Formula	System	Functional	Remark	Result
BH3 at the mono-H-terminated Si(111) surface, one H per topmost Si	coverage 0.87 per nm², intact	r2SCAN+rVV10	not checked against measurements; counts from the monomer, though the vapour can be largely dimers	E_slab+ads − E_slab − E_ads,free -0.83 eV
SiH4 adsorbed on hydroxylated wurtzite ZnO(10-10), with 3.0 terminal OH, 3.0 bridging OH and 3.0 H2O per nm²	coverage 0.75 per nm², intact	RPA@PBEsol//r2SCAN+rVV10	not checked against measurements	E_slab+ads − E_slab − E_ads,free -0.17 eV
atomic O adsorbed on chlorinated monoclinic HfO2(-111), with 2.3 terminal Cl and 6.9 bridging Cl per nm²	coverage 0.76 per nm²	ωB97M-V//r2SCAN+rVV10	not checked against measurements; a bond of the surface opens	E_slab+ads − E_slab − E_ads,free -4.39 eV; E_ad referenced to 0.5 O2 -1.71 eV
HfI4 adsorbed on amorphous SiO2 with 4.1 F per nm²	coverage 0.69 per nm², intact	HSE06-D3//r2SCAN+rVV10	not checked against measurements; one small patch, and a learned potential made the glass; the surface is metastable, as it has a lower form	E_slab+ads − E_slab − E_ads,free -0.87 eV
HCl adsorbed on the F-precovered (9.7 nm⁻²), Si-terminated (112) surface of tetragonal MoSi2	1.24 nm² cell	rev-vdW-DF2	this method missed its lab check on clean surfaces; the surface itself rearranges; may include a further rebuilding of the surface	chemisorption or physisorption energy (negative if bound) -0.30 eV; E_ads − E_ads(clean surface), positive if weaker -0.03 eV
HCl adsorbed on Ru(0001), with a quarter layer of O in hcp hollows (2×2)	coverage 0.99 per nm², intact	r2SCAN+rVV10	not checked against measurements; at best metastable, as a reacted form is lower in r2SCAN+rVV10	E_slab+ads − E_slab − E_ads,free -0.74 eV
MoCl4(ads) on O-precovered Mo(110) with an O areal density of 10.7 × 10^14 cm⁻²	1.12 nm² cell	r2SCAN+rVV10//rev-vdW-DF2	the same calculation in rev-vdW-DF2 missed its lab check on clean surfaces; it may split as it lands; a ligand has nearly left the adsorbed molecule; the layer has a lower arrangement that the search missed	chemisorption or physisorption energy (negative if bound) -2.99 eV
SiH3N(CH3)2 adsorbed on Si/Ti-terminated C54-TiSi2(131) (axes a < b < c)	-	r2SCAN+rVV10//rev-vdW-DF2	the same calculation in rev-vdW-DF2 missed its lab check; some starts fell apart, so it may be short-lived	chemisorption or physisorption energy (negative if bound) -1.94 eV; formation energy (gas-phase reference states: CH4, NH3, SiH4, H2) -0.09 eV
HCl at the mono-Cl-terminated Ge(111) surface, one Cl per topmost Ge	coverage 0.80 per nm², intact	HSE06-D3//r2SCAN+rVV10	not checked against measurements	E_slab+ads − E_slab − E_ads,free -0.16 eV
SiCl4/InP(110), clean surface	coverage 0.68 per nm², intact	HSE06-D3//r2SCAN+rVV10	the same calculation in r2SCAN+rVV10 missed its lab check; at best metastable, as a reacted form is lower in r2SCAN+rVV10	E_slab+ads − E_slab − E_ads,free -0.71 eV
clean α-Al2O3(0001) with an adsorbed Br atom	coverage 0.73 per nm²	HSE06-D3//r2SCAN+rVV10	not checked against measurements	E_slab+ads − E_slab − E_ads,free -1.04 eV; E_ad referenced to 0.5 Br2 0.11 eV
TiCl4 adsorbed on GaAs(110), with one OH on each top Ga and one H on each top As	coverage 0.74 per nm², intact	HSE06-D3//r2SCAN+rVV10	not checked against measurements; the surface is metastable, as it has a lower form; at best metastable, as a reacted form is lower in r2SCAN+rVV10	E_slab+ads − E_slab − E_ads,free -1.29 eV
CH3CH2CH2CH3 adsorbed on the Si-terminated CoSi2(111) surface	-	optB88-vdW//rev-vdW-DF2	the same calculation in rev-vdW-DF2 missed its lab check	chemisorption or physisorption energy (negative if bound) -0.46 eV; E_f (vs. CH4(g), H2(g)) 1.50 eV
C2H6 at the OH-terminated 4H-SiC(0001) surface, one OH per topmost Si	coverage 1.02 per nm², intact	RPBE-D3//r2SCAN+rVV10	not checked against measurements; an idealized termination	E_slab+ads − E_slab − E_ads,free -0.21 eV
Hf(MeCp)2Me(OMe) adsorbed on β-Si3N4(0001) with 6.0 F and 6.0 NH per nm²	coverage 0.67 per nm², intact	rev-vdW-DF2//r2SCAN+rVV10	not checked against measurements	E_slab+ads − E_slab − E_ads,free -0.60 eV
CH3OH on the (111) surface of rhodium	-	rev-vdW-DF2	this method missed its lab check	chemisorption or physisorption energy (negative if bound) -0.66 eV; ΔE_form with CH4, H2O and H2 gases as the energy reference 0.52 eV
Hf(NMe2)4 adsorbed on chlorinated rutile TiO2(110), with 2.6 terminal Cl and 2.6 bridging Cl per nm²	coverage 0.87 per nm², intact	HSE06-D3//r2SCAN+rVV10	not checked against measurements; the program warned about an electronic state; partly dissociated, with a bond stretched by over 18%; the gap nearly closes, so it's sensitive to the cell and method; depends on the slab's thickness; at best metastable, as a reacted form is lower in r2SCAN+rVV10	E_slab+ads − E_slab − E_ads,free -1.26 eV
AlEt3 adsorbed on TiN(111), with a full layer of NH in the places of the next N	coverage 1.08 per nm², intact	rev-vdW-DF2	not checked against measurements; an idealized termination; counts from the monomer, though the vapour can be largely dimers	E_slab+ads − E_slab − E_ads,free -0.93 eV
cyclo[CH2CH2CH2CH2CH2CH2CHCH] adsorbed on Al-terminated θ-CuAl2(001)	-	r2SCAN+rVV10//rev-vdW-DF2	the same calculation in rev-vdW-DF2 missed its lab check	chemisorption or physisorption energy (negative if bound) -1.38 eV; E_f (vs. CH4(g), H2(g)) 6.35 eV
SiH2I2 adsorbed on Ni/Si-terminated NiSi(111)	-	rev-vdW-DF2	this method missed its lab check; some starts fell apart, so it may be short-lived	chemisorption or physisorption energy (negative if bound) -0.68 eV; ΔE_form with HI, SiH4 and H2 gases as the energy reference -2.01 eV
TaCl5 on H-terminated Si0.5Ge0.5(100)-(2×1), with one H per dimer atom	coverage 0.82 per nm², intact	RPBE-D3//r2SCAN+rVV10	not checked against measurements; one random arrangement of the alloy	E_slab+ads − E_slab − E_ads,free -0.79 eV
SiCl4-adsorbed hydroxylated bixbyite In2O3 (111) surface, 3.4 bridging OH groups/nm²	coverage 0.56 per nm², intact	ωB97M-V//r2SCAN+rVV10	not checked against measurements; partly dissociated, with a bond stretched by over 18%; at best metastable, as a reacted form is lower in r2SCAN+rVV10; a bond of the surface opens	E_slab+ads − E_slab − E_ads,free -1.55 eV
ethyl mercaptan adsorbed on a bare Cu2O(111) surface	coverage 0.81 per nm², intact	HSE06-D3//r2SCAN+rVV10	not checked against measurements; distant slab atoms move, so it may depend on the cell's size; the surface is metastable, as it has a lower form	E_slab+ads − E_slab − E_ads,free -1.78 eV
Cu(hfac)2 adsorbed on Cu(111)	hfac: hexafluoroacetylacetonate	optB88-vdW//rev-vdW-DF2	the same calculation in rev-vdW-DF2 missed its lab check	chemisorption or physisorption energy (negative if bound) -2.04 eV; E_form (ref. Cu(s), H2O(g), CH4(g), HF(g), H2(g)) 17.90 eV
Al(NMe2)3 adsorbed on hydroxylated monoclinic ZrO2(-111), with 4.5 bridging OH per nm²	coverage 0.75 per nm², intact	ωB97M-V//r2SCAN+rVV10	not checked against measurements; counts from the monomer, though the vapour can be largely dimers; a bond of the surface opens	E_slab+ads − E_slab − E_ads,free -3.58 eV
HCl adsorbed on the Si-terminated Mo3Si(110) surface	-	optB88-vdW//rev-vdW-DF2	the same calculation in rev-vdW-DF2 missed its lab check	chemisorption or physisorption energy (negative if bound) -0.30 eV
AlMe3 adsorbed on hydroxylated β-Ga2O3(010), with 5.8 terminal OH and 5.8 bridging OH per nm²	coverage 0.73 per nm², intact	RPA+rSE@PBEsol//r2SCAN+rVV10	not checked against measurements; counts from the monomer, though the vapour can be largely dimers; at best metastable, as a reacted form is lower in r2SCAN+rVV10	E_slab+ads − E_slab − E_ads,free -1.48 eV
HF adsorbed on GaN(0001), with three Cl for every four top Ga atoms	coverage 0.95 per nm², intact	RPBE-D3//r2SCAN+rVV10	not checked against measurements; distant slab atoms move, so it may depend on the cell's size; the slab has an unscreened polarization field	E_slab+ads − E_slab − E_ads,free -0.15 eV